bilayer of GaSe-type Ga2SSe (Se-Ga-Ga-S from the bottom) on H-MoTe2 in AbA AccA stacking, sites lettered from the bottom, anions in capitals, strained to a common lattice; HSE06-D3(BJ) on r2SCAN+rVV10 geometries (remark: not checked against measurements; sensitive to the layer spacing, which this method didn't relax); energy relative to AbA BaaB stacking: 129.12 meV per unit cell